When Cs2Co2O5 (space group C2/c) (element: Co) is calculated with PBEsol+U+V (U and V by linear response), the largest atomic magnetic moment from PBEsol+U+V is 2.71 Bohr magnetons.
When Li2HfP2 (space group P-3m1) is calculated with DFT-r2SCAN, the magnetization M is 0.0 Bohr magnetons per atom.
When Cs2MnFe2Se4 (space group Ibam) is calculated with DFT-r2SCAN, the ΔE_f is -1.0 eV atom⁻¹.
We ran DFT-PBE on Cs3CoI5 (space group P63) and found that its ρ is 3.74 g/cm³, its E_compound − E_competing phases is 10 meV per atom and its atomisation energy per atom is 2.61 eV atom⁻¹.
When Li2Ta3N5 (space group C2/m) is calculated with DFT-r2SCAN, the ρ is 10.50 g/cm³, the E_compound − E_competing phases is 20 meV per atom, the atomisation energy per atom is 6.39 eV atom⁻¹ and the density of states at the Fermi level is 0.15 per eV per atom.
When RbNbTeO6 (space group Imma) is calculated with DFT-r2SCAN, the magnetization M is 0.0 Bohr magnetons per atom.
When SrB2O3F2 (space group P31m) is calculated with DFT-PBE, the magnetization M is 0.0 Bohr magnetons per atom.
When Cs4Ag2Te3 (space group Cmcm) is calculated with DFT-r2SCAN, the ρ is 4.02 g/cm³, the E_compound − E_competing phases is 21 meV per atom and the atomisation energy per atom is 2.59 eV atom⁻¹.